[DFT-r2SCAN] HfSnSi2O8 in I-4m2: hole effective mass (harmonic mean over directions) = 2.332 m_e
[DFT (LDA)] monoclinic Ag2GeS3 in Cc (remark: doubtful: the gap is so narrow that the bands may be inverted): hole effective mass (harmonic mean over directions) = 0.199 m_e
[DFT-r2SCAN] GeSi5N8 in I-4 (remark: doubtful): hole effective mass (harmonic mean over directions) = 1.405 m_e
[DFT-PBE] HfSi3O8 in Fmm2 (remark: doubtful): hole effective mass (harmonic mean over directions) = 1.876 m_e